Computed values

LiMn2O4(100) [No. 12], terminated by Mn2O4 over Li, from the bulk band edges / r2SCAN+U / E_vac − E_VBM: 6.4 eV
Na2Mn(NH2)4(100) [No. 14], terminated by 2 H over a half layer of H, a half layer of N, N, a half layer of H and NaMn, from the bulk band edges / r2SCAN / E_vac − E_VBM: 3.8 eV
MgCrO4(011) [No. 63], terminated by 4 O over Cr, from the bulk band edges / r2SCAN / E_vac − E_VBM: 8.4 eV
MnSc2Se4 [Fd-3m], (111) surface, ending in half a plane of Sc over Mn, from the bulk band edges / r2SCAN / E_vac − E_VBM: 5.2 eV